At the r2SCAN+rVV10 level, SrAu2O4 [I41/a] shows a net magnetization of 0.00 μ_B/atom.
According to DFT (r2SCAN), CdTi2Se4 [Fd-3m] has a ΔHf of -1.14 eV per atom.